First-principles data

Within r²SCAN+rVV10, BaAuP (P6₃/mmc, No. 194) is found to have a Bader partial charge averaged over Ba sites of 1.36 e, a Bader partial charge averaged over Au sites of -0.55 e and a Bader partial charge averaged over P sites of -0.82 e.
Within r2SCAN meta-GGA, YAg3Ga (Pmmn) is found to have a Bader partial charge averaged over Y sites of 1.73 e, a Bader partial charge averaged over Ag sites of -0.53 e and a Bader partial charge averaged over Ga sites of -0.12 e.